DFT results

Co1 Ni3 Si4(010) slab [Pmc2₁], 11.3 Å film by BLYP -> workfunction 3.76 eV
La3 P2 S1(11-20) slab [P-3m1], 6.3 Å film by WC -> workfunction 2.63 eV
Al1 Pd2 Sr1 Zn1(100) slab [I-4m2], 8.3 Å film by LDA -> workfunction 4.01 eV
HfNb6Mo2, (001) film, about 9 Å thick (on the ordered crystal's own axes), with Ta for the outermost Nb by PBEsol+SOC -> workfunction 3.80 eV
In1 Sc2 Zr1(100) slab [I4/mmm], 6.6 Å film by BEEF-vdW -> workfunction 3.59 eV
C1 Cr1 Mo1 N1(11-20) slab [P-3m1], 5.5 Å film by PBEsol -> workfunction 4.28 eV
Mo1 S2 Ta1 Te2 [Pm], sheet, 1 layer by LDA (remark: doubtful) -> workfunction 5.05 eV
Mo2 S10 Ta2 W1, sheet by HSE06 -> workfunction 6.06 eV
orthorhombic MnNiGe(010) slab, 7.3 Å film by N12 -> workfunction 4.24 eV
O1 Pr1 Sb1 Zn1(100) slab [P4/nmm], 8.2 Å film by PBEsol -> workfunction 3.16 eV
Ir4 Ni1(10-11) slab [R-3m], 9.3 Å film by PBEsol -> workfunction 5.30 eV
CaCoSi [P4/nmm], (100) surface, 17.4 Å film by r2SCAN+rVV10 -> workfunction 3.43 eV